Task: estimate the r2SCAN+rVV10 result for VS2 (P-6m2).
Answer: electron effective mass for density of states calculations 7.6 m₀, conduction-band effective DOS at 300 K 5.2e+20 cm⁻³, energy offset of the next same-spin conduction band 0.60 eV, hole mass 1.5 m₀, density of states effective mass of holes 1.8 m₀ and effective DOS N_v (T = 300 K) 6.1e+19 cm⁻³